Calculated properties

- aminated m-HfO2(001) (bridging NH2: 3.8 nm⁻², bridging OH: 3.8 nm⁻²), band of the symmetric Si-C stretch of CH3 bonded to Si (one mode per cell) at the reacting site after the step N-H* + SiMe3(NMe2) → N-SiMe3* + HNMe2, lateral cell size 1.1 nm²: rev-vdW-DF2 (remark: such values missed their lab check in r2SCAN+rVV10; the product may have lower forms) harmonic wavenumber 601 cm-1
- single hydrogen atom at an oxygen vacancy site in amorphous In-Si-Zn oxide, cation ratio In:Si:Zn = 3:1:2, Fermi level at the conduction-band minimum, relative to ½O2 and ½H2: r²SCAN (remark: a learned potential made the glass; not checked against measurements; some of its traps are shallow in r2SCAN, and may ionise in a larger cell; at some sites another trap is over 1 eV lower) standard deviation over sites of the formation energy (charge -1) 0.42 eV
- thermal atomic layer deposition of W on W(110) from WBr5 and H2O, with WBr5 dosed first, doses: 10 Pa for 2 s then 100 Pa for 10 s, with 5 s purges: a mean-field microkinetic model on optB88-vdW//rev-vdW-DF2 (worse than guessing on published processes) (remark: this model missed its lab check; saturation is unsure, as dense layers rebuild the surface; no growth of W, with solid W17O47 favoured; that may be false, as this functional puts deposition too far uphill) net W growth per cycle (100 °C) 0.00 atoms/nm², net W growth per cycle (300 °C) 0.00 atoms/nm², net W growth per cycle (400 °C) 0.00 atoms/nm²
- wurtzite aluminium nitride, S-S pair (SN–SN), charge -1, spin 1/2, about Cs symmetry, nucleus: S with 4 Al at 2.21 to 2.25 Å, part of the defect, 2.25 Å from the atom with the most spin: r2SCAN on HSE06 geometries quadrupole coupling eQVzz/h of ³³S 3.07 MHz, net spin on the atom (in its Voronoi cell) 0.001 electrons
- a-InGaZnO4 surface at a coverage of 6.9 OH/nm², band of the Ga-O stretch of OH bonded to Ga (the lower in wavenumber of 2 such; one mode per cell) at the reacting site before the step O-H* + O-AlCl2* → (O)2AlCl* + HCl (earlier: AlCl3 monomer binds at O-H and loses Cl as HCl), lateral cell size 1.2 nm²: PBEsol (remark: one small patch, and a learned potential made the glass; other bonds also changed, which the equation doesn't show) mean length of the stretching bonds 1.823 Å
- solid Cr(C7H5N)2 (C7H5N has SMILES N#Cc1ccccc1), molecular crystal, SG P21/c, 4 f.u./primitive cell: PBE0-D4//rev-vdW-DF2 (remark: the same calculation in rev-vdW-DF2 missed its lab check on differences between like compounds) static sublimation energy (no vibrations) 116.6 kJ/mol, sublimation enthalpy at 298 K 110.8 kJ/mol, D4 dispersion part of the static sublimation energy 108.8 kJ/mol
- Ir (iridium) (space group Fm-3m, no. 225), freestanding NW (wire axis ∥ [111], D = 1.52 nm), 85-atom repeat unit, axial transport at 300 K: RPBE on rescaled r2SCAN geometries (remark: not checked against measurements) ballistic conductance 11.0 G₀, ballistic conductance per cross-sectional area 0.461 ×10¹⁵ S/m², ratio to the bulk's ballistic conductance per area 0.246, ratio to the bulk's conductivity (at the same constant relaxation time) 0.0489
- amorphous In-Ga oxide (In:Ga = 1:5), Ga atom (bonded to 4 O; to 5 O without the defect; 2.26 Å from the defect) at an O vacancy (charge 0; the missing O was bonded to 1 In and 2 Ga; nearest metals Ga at 1.5 Å, In at 1.8 Å, Ga at 2.3 Å, Ga at 3.2 Å and Ga at 3.4 Å): r²SCAN (remark: such values missed their lab check; a learned potential made the glass) quadrupole coupling C_Q of ⁷¹Ga 22.9 MHz, field-gradient asymmetry η 0.23
- a single Bi adatom at a B step (with a triangular microfacet) of Rh(111): transition-state theory on RPBE with PBEsol's prefactor (remark: the same calculation in r2SCAN+rVV10 missed its lab check on barriers) rate per path of hopping on the terrace (25 °C) 1.6e+09 s⁻¹, rate per path of hopping on the terrace (100 °C) 6.1e+09 s⁻¹, rate per path of hopping on the terrace (250 °C) 2.9e+10 s⁻¹
- amorphous 4:1:1 indium-gallium-zinc oxide, In atom (bonded to 5 O; 3.81 Å from the defect) at interstitial H (charge -1; as a hydroxyl; nearest metals In at 2.6 Å, In at 2.6 Å, In at 2.7 Å, Ga at 3.1 Å and In at 3.1 Å): r²SCAN (remark: not checked against measurements; a learned potential made the glass; metals trap two of the electrons, and in HSE06 such forms are almost never as stable as charge +1; includes a lasting rearrangement of the glass; without the cell's charged background, about 0.2 eV higher per unit of positive charge; with the core hole its sign may differ) initial-state In 1s binding-energy shift (relative to its element's mean in the defect-free film) 0.15 eV, initial-state In 1s binding-energy shift (relative to the same atom without the defect) 0.02 eV
- amorphous Al2O3 with 7.2 F per nm², ligand transfer F* + GeCl4 → Cl* + GeFCl3, which hands Cl to a top Al atom (originally bonded to 2 O and 2 F), 1.11 nm² cell: HSE06-D3(BJ)//r2SCAN+rVV10 (remark: not checked against measurements; one patch of a glass that a learned potential made; the surface is metastable, as it has a lower form) adsorption energy before reaction (negative if bound) -0.72 eV, reaction energy (from the separated reactants to the separated products) 0.30 eV, reaction energy (from the separated reactants to the adsorbed products, before desorption) -0.14 eV, desorption energy of the gaseous product 0.44 eV
- α-cristobalite SiO2(101) surface with 4.9 single silanol groups per nm², band of the Si-O stretch of OH bonded to Hf and Si (one mode per cell) at the reacting site after the step O-HfCl3* + HCOOH → O-HfCl2(O2CH)* + HCl (earlier: HfCl4 binds at O-H and loses Cl as HCl), lateral cell size 1.6 nm²: r2SCAN+rVV10 (remark: the product may have lower forms) mean length of the stretching bonds 1.679 Å, Cartesian force constant between the bond's two atoms (along the bond) 18.3 eV/Å²
- gaseous SiFCl2Br, name: bromodichlorofluorosilane: binary-encounter-Bethe (BEB) theory on G0W0 levels//ωB97X-D3(BJ) (remark: this method missed its lab check) peak total electron-impact ionization cross section 13.6 Å²
- amorphous 2:3:1 indium-gallium-zinc oxide, Ga atom (neighbours O at 1.85, 1.92, 1.94 and 2.00 Å; H at 1.70 Å; nearest metal Ga at 2.90 Å; 1.7 Å from the defect) at interstitial H (charge -1; as H on metal; nearest metals Ga at 1.7 Å, Zn at 1.8 Å, Ga at 2.7 Å, Ga at 3.1 Å and In at 3.2 Å): r²SCAN (remark: not checked against measurements; a learned potential made the glass; usually not the lowest form at this charge; without the cell's charged background, about 0.2 eV higher per unit of positive charge; with the core hole its sign may differ) initial-state Ga 1s binding-energy shift (relative to its element's mean in the defect-free film) 0.06 eV, initial-state Ga 1s binding-energy shift (relative to the same atom without the defect) 0.01 eV
- gaseous SeCl(OiPr), name: chloro(isopropoxo)selenium: binary-encounter-Bethe (BEB) theory on G0W0 levels//ωB97X-D3(BJ) (remark: not checked against measurements) electron energy at the peak of the ionization cross section 72 eV
- a single Mg adatom on Ru(0001), with a full layer of H in fcc hollows: rev-vdW-DF2 (remark: the same calculation in r2SCAN+rVV10 missed its lab check on barriers) hopping diffusion barrier in the easiest direction 0.456 eV
- solid Cu(S2CNMe2)2, molecular crystal, space group C2/c, 4 formula units per primitive cell: PBE0-D4//rev-vdW-DF2 (remark: the same calculation in rev-vdW-DF2 missed its lab check on differences between like compounds; melting and decomposition are ignored; this method overstates metal-organics' vapor pressures, on average over tenfold; a very soft mode may overstate the entropy and pressure) log10 of the vapor pressure in Pa (175 °C) 0.8
- solution-phase oxidation by HO2⁻ of the Si–Si linkage in SiH(SiH3)2–SiH3 (a cluster mimicking silicon, with water as solvent), multistep oxidation in 1 M etchant with 6 extra explicit solvent waters: B3LYP-D4/C-PCM (remark: this method missed its lab check) Gibbs energy rise at 25 °C (between the two points that set ωB97M-V's barrier) 67.0 kJ/mol
- β-gallia (space group C2/m, no. 12), Ca-N pair (CaGa–NO), charge +3, spin 1/2, on the O site with 3 Ga at a mean 1.91 Å and the Ga site with 6 O at a mean 2.00 Å, about C1 symmetry, nucleus: Ga with 4 O at 1.78 to 2.02 Å, 2.76 Å from the atom with the most spin: HSE06 (remark: the isotropic part lacks core polarization) isotropic ⁶⁹Ga hyperfine coupling a 52.3 MHz, axial ⁶⁹Ga hyperfine coupling b (A∥ = a + 2b) 5.88 MHz
- gaseous W(NtBu), name: (tert-butylimido)tungsten: G0W0@ωB97X-D3(BJ)//ωB97X-D3(BJ) (remark: not checked against measurements) binding energy of occupied level 7 (counted from the highest, with levels of like energy grouped) 13.3 eV, binding energy of occupied level 8 (counted from the highest, with levels of like energy grouped) 14.1 eV, binding energy of occupied level 9 (counted from the highest, with levels of like energy grouped) 15.4 eV, binding energy of occupied level 10 (counted from the highest, with levels of like energy grouped) 15.8 eV, binding energy of occupied level 11 (counted from the highest, with levels of like energy grouped) 18.0 eV, binding energy of occupied level 12 (counted from the highest, with levels of like energy grouped) 22.5 eV
- Al0.75Sc0.25N in the layered hexagonal phase constrained to stay flat, with P replacing 2.08% of the anions, fully relaxed, single Al36Sc12PN47 SQS: r2SCAN+rVV10 mean Bader charge of Al 2.51 e, mean Bader charge of Sc 1.87 e, mean Bader charge of N -2.36 e, mean Bader charge of P -2.16 e
- polar orthorhombic (Pca21) Hf0.5Zr0.5O2 with Ge on 6.25% of the cation sites and Ti on 6.25% of the cation sites, stress-free, one quasi-random Hf14Zr14Ge2Ti2O64 cell, uniform polarization reversal with oxygen crossing the cation planes, through Pbcm: LDA (remark: not checked against measurements) switching barrier 133.7 meV per formula unit, energy of the reversed state relative to the start, with the dopants left in place 1.6 meV per formula unit, spontaneous polarization (half the charge switched along c) 77.6 μC/cm²
- SiH3Cl adsorbate on RhSi(011) in the MnP structure type (axis setting b < a < c), Si-terminated and precovered with 15.2 F atoms per nm², simulation cell of 1.58 nm² in the surface plane: rev-vdW-DF2 (remark: the surface itself rearranges; the layer rearranges into a lower form than its reference; an adsorbed state may be short-lived; the layer has a lower arrangement that the search missed; may include a further rebuilding of the surface; the layer is metastable) Si-H bond length within the adsorbate 1.49 Å, Si-Cl bond length within the adsorbate 2.08 Å
- MgZn<sub>7</sub>Se<sub>8</sub> (space group F-43m), Zn-site B, an ordered alloy, on the 24g site with 4 Se neighbours at a mean 2.46 Å: r²SCAN Bader charge of the B atom (defect charge +1) 0.79 e
- 3C-carborundum, B-B pair (BSi–BSi), 3C polytype, charge -1, spin 1/2, about Cs symmetry, nucleus: Si with 4 C at 1.88 to 1.90 Å, 4.92 Å from the atom with the most spin, mean of 2 alike: PBEsol on HSE06 geometries net spin on the atom (in its Voronoi cell) 0.011 electrons
- Si–O bond cleavage in the low-k organosilicate cluster model Si(CH3)2(OH)–OSi(OH)3 by HF2⁻ with NH4⁺ in aqueous solution, extra explicit H2O: 3, etchant: 1 mol/L, preassociated, mechanism: associative: B3LYP-D4/C-PCM (remark: this method missed its lab check) Gibbs energy rise at 25 °C (between the two points that set ωB97M-V's barrier) 67.2 kJ/mol
- aqueous cleavage of the Si-Si bond of SiF3-SiH2CH3 (a cluster model of carbon-doped silicon) by HF, 3 additional explicit H₂O, etchant at 1 mol L⁻¹, associative reaction path: ωB97M-V/SMD//B3LYP-D4 (remark: this method missed its lab check) Gibbs energy barrier at 25 °C (largest rise from the reactants or any minimum reached first) 127.7 kJ/mol, log10 of the Eyring rate per bond in s⁻¹ (25 °C, 1 mol/L of etchant) -9.6, log10 of the second-order Eyring rate constant per bond in L mol⁻¹ s⁻¹ (25 °C, dilute limit) -9.6
- clean β-Mo2N(001), ordered monolayer of the thiol C18H38S (R-SH → RS* + ½ H2, R = octadecyl), molecular coverage 5.54 nm⁻², 1 per periodic cell: optB88-vdW on rev-vdW-DF2 geometries (remark: not checked against measurements; r2SCAN+rVV10's magnetism here may be an artefact; noisy by about 0.05 eV) work function of the uncoated surface 4.15 eV
- the aqueous cleavage of the Si-O bond of Si(CH3)2F-OSiH3 (a cluster model of a low-k organosilicate) by water, 3 further explicit waters, in pure water, associative path: ωB97M-V/C-PCM//B3LYP-D4 (remark: this method missed its lab check; in ωB97M-V/SMD it lies below a neighboring minimum, so is no barrier from that side) Gibbs energy of the second transition state relative to the separated reactants (H transfer, 25 °C) 98.4 kJ/mol, Gibbs energy of the third transition state relative to the separated reactants (Si-O breaks and H transfer, 25 °C) 97.2 kJ/mol
- cassiterite (stannic oxide), Pd at the Sn position (PdSn), charge -1, spin 1/2, about C2h symmetry, nucleus: Sn with 6 O at 2.05 to 2.08 Å, 3.69 Å from the atom with the most spin, mean of 4 alike: DD-PBE0 on HSE06 geometries net spin on the atom (in its Voronoi cell) 0.001 electrons
- ordered Hf0.5Zr0.5O2 (space group Pc, no. 7), C-Ta pair (CO–TaHf), ordered alloy, ground-state structure in each charge state: r²SCAN (remark: not checked against measurements) lowest principal value of the elastic dipole (positive if it expands the crystal) (charge +3, Fermi level at the valence band top) 0.2 eV, middle principal value of the elastic dipole (positive if it expands the crystal) (charge +3, Fermi level at the valence band top) 7.5 eV, highest principal value of the elastic dipole (positive if it expands the crystal) (charge +3, Fermi level at the valence band top) 10.2 eV
- amorphous Ga-Zn oxide (Ga:Zn = 1:2), O atom (bonded to 4 Zn; 2.72 Å from the defect) at interstitial H (charge -1; as H on metal; nearest metals Zn at 1.7 Å, Zn at 1.8 Å, Zn at 2.7 Å, Zn at 3.0 Å and Zn at 3.3 Å): LAK on r2SCAN geometries (remark: such values missed their lab check; a learned potential made the glass; usually not the lowest form at this charge; includes a lasting rearrangement of the glass) quadrupole coupling C_Q of ¹⁷O 2.42 MHz